Simulation summary

Calculations on Cs₂NbI₄Br₂ (I4/mmm) with HSE06 hybrid DFT yield a largest sphere-integrated Nb moment magnitude of 0.68 μB.